Simulation summary

According to PET-OMat-S (machine-learned potential), Co2PtCu [Pmmm] (remark: without LO-TO splitting) has an ω_max(Γ) of 245 cm-1.
According to r2SCAN, Sn3Ge5 [P-43m] (remark: without LO-TO splitting) has an ω_max(Γ) of 251 cm-1.
At the PBEsol level, PtS [P42/mmc, #131] (remark: without LO-TO splitting) shows an ω_max(Γ) of 478 cm-1.
At the PET-OMat-S (machine-learned potential) level, Mg4Sn4Te3SSe4 [P1, #1] (remark: without LO-TO splitting) shows an ω_max(Γ) of 251 cm-1.
At the SevenNet-0 (machine-learned potential) level, Zr3PO [R-3, #148] (remark: without LO-TO splitting) shows an ω_max(Γ) of 413 cm-1.
At the r2SCAN level, Nb3CrAl2Si2 [P3m1, #156] (remark: without LO-TO splitting) shows an ω_max(Γ) of 450 cm-1.
According to r2SCAN, TaO2 [I41/a, #88] (+1.5% shear deformation between [110] and [001]) (remark: without LO-TO splitting) has an ω_max(Γ) of 791 cm-1.
At the PET-OMat-S (machine-learned potential) level, MnCo2Al3 [I4/mmm, #139] (remark: without LO-TO splitting) shows an ω_max(Γ) of 408 cm-1.
At the MACE-MPA-0 (machine-learned potential) level, SrGaTaS5 [C2/c] (remark: without LO-TO splitting) shows an ω_max(Γ) of 418 cm-1.
At the MACE-MPA-0 (machine-learned potential) level, CoAgNi4Al8 [P2/m, #10] (remark: without LO-TO splitting) shows an ω_max(Γ) of 360 cm-1.
According to EAM (force field), Ta8Mo [I4/mmm, #139] (remark: without LO-TO splitting) has an ω_max(Γ) of 181 cm-1.
At the MACE-MPA-0 (machine-learned potential) level, BaRhO6Br [P312, #149] (remark: without LO-TO splitting) shows an ω_max(Γ) of 556 cm-1.
According to PBEsol, BaCd2 [P6/mmm, #191] (remark: without LO-TO splitting) has an ω_max(Γ) of 111 cm-1.
According to PET-OMat-S (machine-learned potential), MnGaSbS [R3m] (remark: not the ground state; without LO-TO splitting) has an ω_max(Γ) of 262 cm-1.
According to PET-OMat-S (machine-learned potential), In2Sn5 [R-3m, #166] (remark: without LO-TO splitting) has an ω_max(Γ) of 93 cm-1.
At the optB88-vdW level, KIrS2 [R-3m, #166] (remark: without LO-TO splitting) shows an ω_max(Γ) of 342 cm-1.